Computed values

HSE predicts that Cd substituting for Hg in Rb2NaHgF6 [Fm-3m] (1 in 4) (remark: doubtful: it includes the strain energy of another functional's geometry) has a substitution energy E_sub of -2.66 eV. GGA-PBEsol predicts that a neutral I-site vacancy (V_I) in Cd4AsSe2I [I-42m, tetragonal] (32 atoms/cell) (remark: doubtful) has a total spin moment per cell of 0.169 Bohr magnetons and a maximum site-projected spin moment of 0.005 Bohr magnetons. MS-PBEl gives WAu19Sn4 [R3, rhombohedral] an electronic density of states near the Fermi level (within about 0.4 eV) of 0.370 states/eV per atom. r²SCAN gives Sc6Fe3Zn3B2C [C2/m] a mean atomic volume of 15.9 Å³ per atom. HSE06+D3(BJ) predicts that TaV3O10 [P-4m2, tetragonal] has a theoretical largest gap near E_F of 2.813 eV and a theoretical energy separation between the highest filled and lowest empty states of 2.813 eV. GGA-PBEsol gives the Ta2Co2AlSb (110) surface [I-42d, tetragonal] (film thickness 8.2 Å) a surface formation energy of 2.53 J/m². DFT-LDA predicts that the CaPdMnGe2 (100) surface [I-4m2, tetragonal] (film thickness 8.3 Å) has an electronic density of states near the Fermi level (within about 0.2 eV) of 0.625 states/eV per atom and a maximum site-projected spin moment of 3.356 Bohr magnetons. vdW-DF2 gives the Ni4Au3 (100) surface [I4/mmm, tetragonal] (film thickness 4.1 Å) (remark: doubtful: it includes the strain energy of another functional's geometry) a surface formation energy of 1.15 J/m². DFT-LDA gives Sb substituting for Mn in CsMnAs [P4/nmm] (1 in 8) (remark: doubtful: the cell's symmetry or starting geometry may have kept it from a lower structure) an electronic density of states near the Fermi level (within about 0.4 eV) of 0.524 states/eV per atom, a degree of spin polarisation around E_F of -20.66 % and a total spin moment per cell of 5.355 Bohr magnetons. rSCAN gives the (001) surface of InAs [P42/mnm] (6.5 Å film) (remark: doubtful: it includes the strain energy of another functional's geometry) a surface formation energy of 0.57 J/m². In the lab, InAs (F-43m) shows a surface energy of 0.43 J/m² (single crystal, (110) face, indentation). r2SCAN+rVV10 gives a sheet of MnAsS4 [C2/m] (1 layer) a magnetization M of 0.39 μB per atom. HSE12s predicts that MnAuZn2 [I-4m2] has a theoretical band-gap energy of 0.00 eV. r2SCAN+D3(BJ)-ATM gives a neutral Os-site vacancy (V_Os) in Rb2OsO2F4 [C2/m, monoclinic] (36-atom supercell, referenced to the pure elements) (remark: doubtful: it includes the strain energy of another functional's geometry) a defect formation enthalpy ΔH_f of 7.84 eV. HSEsol predicts that CaNiGa6 [P4/mmm, tetragonal] (remark: doubtful: the average over energy may be far from the value at the Fermi level itself, and can even change the other way) has an electronic density of states near the Fermi level (within about 0.4 eV) of 0.228 states/eV per atom. DFT-LDA gives a Si-for-Ga substitution (Si_Ga) in GaAl3N4 [P2_1, monoclinic] (1 of 4 replaced) (remark: doubtful: it includes the strain energy of another functional's geometry) a substitution energy E_sub of 1.05 eV. PET-OMAD-S (machine-learned potential) predicts that neutral interstitial Al (Al_i) in Y2Ni3AlSi4 [P-4m2, tetragonal] (30-atom supercell, referenced to the pure elements) has a defect formation enthalpy ΔH_f of 2.90 eV. r2SCAN+D3(BJ) predicts that Mn substituting for Te in hexagonal GaTe [P63/mmc] (1 in 16) has a theoretical energy separation between the highest filled and lowest empty states of 0.158 eV. r2SCAN+D3(BJ) gives neutral antisite Te on the Sn sublattice (Te_Sn) in ZrSnS2Te2 [P-3m1, trigonal] (24 atoms/cell) an electronic density of states near the Fermi level (within about 0.4 eV) of 0.385 states/eV per atom. HSE06+D3(BJ) predicts that a 2D slab of ZrTe2 [P6_3mc, hexagonal] (2-layer stack) (remark: doubtful: the result may have an error that comes from the set-up or the analysis) has a WF of 4.90 eV. SevenNet-l3i5 (machine-learned potential) predicts that a neutral Cd-site vacancy (V_Cd) (next to 3 S and 1 Te) in Cd4HgS3Te2 [Cm, monoclinic] (30-atom supercell, referenced to the pure elements) has a defect formation enthalpy ΔH_f of 2.27 eV. r2SCAN+D3(BJ) gives HfNbS2Te2 [Cm, monoclinic] a mean atomic volume of 24.8 Å³ per atom. r2SCAN+D3(BJ)-ATM gives neutral F at an interstitial site (F_i) in double perovskite Ca2OsInO6 (40 atoms/cell) (remark: not the ground state) a total spin moment per cell of 11 Bohr magnetons and a maximum site-projected spin moment of 1.556 Bohr magnetons. HISS gives a (100)-oriented film of YAuCuSi2 (approximately 10 Å thick, with Pd on the outermost Au sites) a theoretical band-gap energy of 0.00 eV. r²SCAN predicts that neutral antisite Au on the In sublattice (Au_In) (next to 4 Au, 3 In and 3 Sn) in PdAu3In3Sn3 [P3m1, trigonal] (30-atom supercell, referenced to the pure elements) (remark: doubtful) has a defect formation enthalpy ΔH_f of 0.34 eV.